Task: estimate the DFT (PBEsol) result for a neutral Nb vacancy in Zr-Nb compound Zr$_2$Nb [P4/nmm, #129] (24-atom host supercell).
Answer: electronic DOS in a window of about ±0.4 eV centered on the Fermi energy 1.389 states/eV per atom

Q: What does MS0 give for a neutral Te-on-S antisite (site 1 of 4) in a sheet of Sb6S4Te5 (30-atom cell) (remark: doubtful)?
A: The ionization potential (IP) is 5.0 eV.

Task: estimate the DFT (PBEsol) result for a neutral Sr vacancy in Sr$_6$N$_2$BiSb [Fm$\bar{3}$m, #225] (30-atom simulation cell, with respect to the elemental phases) (remark: doubtful).
Answer: E$_f$ 3.4 eV

Q: What does HSE06 hybrid DFT give for V substituting for Zr in BaZrO3 [I4/mcm] (1 in 8)?
A: The substitution energy is 3.1 eV.

Q: What does HSE12s give for the Nb-W-Mo compound Nb$_4$W$_3$Mo$_2$ [P$\bar{3}$m1, #164]?
A: The calculated band gap is 0.0 eV.

Task: estimate the HSE06 hybrid DFT result for the (100) surface of KPdH [Cmcm] (10.9 Å film).
Answer: electron affinity 2.1 eV

Q: What does r2SCAN+D4 give for Cl substituting for S in potassium lithium sulfide (KLiS) [P6$_3$/mmc, #194] (1 out of 8) (remark: doubtful)?
A: The total magnetization of the cell is 0.110 Bohr magnetons and the maximum site-projected spin moment is 0.004 Bohr magnetons.

Task: estimate the DFT (PBEsol) result for a neutral Sb vacancy in Ca$_2$MnSbO$_6$ [C2/m, #12] (40-atom host supercell) (remark: not the ground state).
Answer: total magnetization of the cell 11 Bohr magnetons and maximum site-projected spin moment 2.382 Bohr magnetons

Task: estimate the r2SCAN meta-GGA result for the (110) surface of Mo-Cu compound MoCu$_4$ [I4/mmm, #139] (t$_{film}$ = 3.6 Å).
Answer: electronic DOS in a window of about ±0.2 eV centered on the Fermi energy 0.341 states/eV per atom

Q: What does DFT (PBEsol) give for the V-Cr-Al compound VCr$_4$Al [P4/mmm, #123] (remark: without LO-TO splitting)?
A: The highest phonon wavenumber at q = 0 (without LO–TO splitting) is 364 cm-1.

Q: What does DFT (PBEsol) give for Cd$_2$SnPbP$_3$Sb [P1, #1]?
A: The calculated band gap is 0.0 eV.

Q: What does DFT (PBEsol) give for titanium tantalum nitride (Ti$_4$TaN$_4$) [I4/m, #87]?
A: The electronic DOS in a window of about ±0.4 eV centered on the Fermi energy is 0.426 states/eV per atom.

Task: estimate the HSEsol result for the Mg-Zr-Pd compound MgZrPd$_2$ [P4/mmm, #123].
Answer: calculated band gap 0.0 eV

Task: estimate the rVV10 result for a free-standing 2D crystal of Te$_2$Se [R3m, #160] (2-layer slab).
Answer: average electron effective mass 0.08 m0

Q: What does r2SCAN meta-GGA give for a neutral Ga-on-Au antisite in gold gallium selenide (AuGa$_2$Se$_4$) [P$\bar{4}$2m, #111] (28-atom simulation cell, with respect to the elemental phases)?
A: The E$_f$ is -2.2 eV.

Task: estimate the PET-MAD-S 1.6 (machine-learned potential) result for a neutral Sn vacancy (site 1 of 2) in cadmium tin selenide (CdSnSe$_2$) [P$\bar{1}$, #2] (24-atom simulation cell, with respect to the elemental phases).
Answer: E$_f$ 0.5 eV

Task: estimate the DFT (PBEsol) result for the Ti-Ru-Al compound TiRu$_5$Al$_4$ [P4/mmm, #123].
Answer: cell volume per atom 13 Å^3/atom

Task: estimate the DFT (PBEsol) result for Na2CdSnS4 [I-4].
Answer: calculated largest E$_g$ near the Fermi energy 1.887 eV and calculated energy separation between the highest filled and lowest empty states 1.887 eV

Q: What does DFT (PBEsol) give for barium iridium germanide (BaIr$_4$Ge$_6$) [I$\bar{4}$2m, #121]?
A: The electronic DOS in a window of about ±0.4 eV centered on the Fermi energy is 0.245 states/eV per atom.

Task: estimate the MACE-MPA-0 (machine-learned potential) result for the (110) surface of Hf-Ti-Mo-Co compound HfTiMoCo [F$\bar{4}$3m, #216] (t$_{film}$ = 6.6 Å).
Answer: surface formation energy 2.1 J/m^2

Task: estimate the DFT (PBEsol) result for the (001) surface of molybdenum arsenide (Mo$_2$As$_3$) [P2$_1$/m, #11] (t$_{film}$ = 8.6 Å).
Answer: electron work function 4.7 eV

Q: What does HSE06 hybrid DFT give for the Mg-Ru-Ni-Ga compound MgRuNiGa [Pmmm, #47]?
A: The electronic DOS in a window of about ±0.4 eV centered on the Fermi energy is 0.269 states/eV per atom.

Task: estimate the AM05 result for hafnium platinum silicide (HfPtSi) [Pnma, #62] (remark: doubtful: it includes the strain energy of another functional's geometry).
Answer: ΔH$_f$ -1.2 eV/atom

Q: What does r2SCAN meta-GGA give for the (100) surface of Ti-Ag-In compound TiAgIn [C2/m, #12] (t$_{film}$ = 21.4 Å)?
A: The surface formation energy is 1.2 J/m^2.